{"compound": "Cu3ZnSn2O6", "space_group": "P4mm", "method": "vdW-DF2", "average DOS within approximately ±0.4 eV of the Fermi level [states/eV per atom]": 0.428}
{"compound": "ZnAlSbTe(11-20) surface", "space_group": "R3m, rhombohedral", "system": "film thickness 4.3 Å", "method": "GGA-PBEsol", "γ_surf [J m-2]": 0.42}
{"compound": "In2Ga3Al2Sb7", "space_group": "Imm2, orthorhombic", "system": "neutral Al antisite on the Sb site (site 5 of 7), 28-atom simulation cell", "method": "rev-vdW-DF2", "remark": "doubtful", "total magnetic moment per cell [μB]": 0.268, "largest on-site spin moment [μB]": 0.025}
{"compound": "2H delafossite silver aluminate", "system": "Ge substituting for Ag, 1/8 substitution", "method": "r²SCAN", "a [Å]": 2.869, "cell parameter along the c axis [Å]": 12.30, "average distance from the dopant site to its 2 nearest neighbors [Å]": 2.128, "volume change per atom [%]": -0.412}
{"compound": "FrSeO2F", "space_group": "P21/m", "system": "(010) surface, 13.2 Å film", "method": "sX-LDA", "E_vac − E_VBM [eV]": 7.60}
{"compound": "MgHfRhGa", "space_group": "F-43m", "system": "In substituting for Ga, 1 in 8", "method": "r²SCAN", "a [Å]": 6.467, "average distance from the dopant site to its 8 nearest neighbors [Å]": 2.861, "volume change per atom [%]": 1.245}
{"compound": "Mo4Al3", "space_group": "I4/mmm, tetragonal", "system": "Ga substituting for Al (next to 8 Al and 6 Mo), 1/15 substitution", "method": "HSE", "substitution energy E_sub [eV]": 0.27}
{"compound": "rutile nickel fluoride", "system": "Sb substituting for Ni, 1/8 substitution", "method": "RS-DDH", "remark": "doubtful: the k-mesh, or the interpolation on it, may be too coarse", "calculated energy gap between occupied and unoccupied states [eV]": 0.666}